DFT results

Crystal	Space group	System	Theory	DOS near EF (about ±0.4 eV) [states/eV per atom]
TiWB2	Amm2	neutral Ti vacancy, 28-atom cell	HSE06 hybrid DFT	0.236